{"formula": "CsLiMgI4", "sg": "I222", "xc": "r2SCAN", "volumetric mass density [g cm⁻³]": 3.49, "E_hull (compound itself excluded from the hull) [meV/atom]": 8, "cohesive energy of the solid [eV/atom]": 2.73}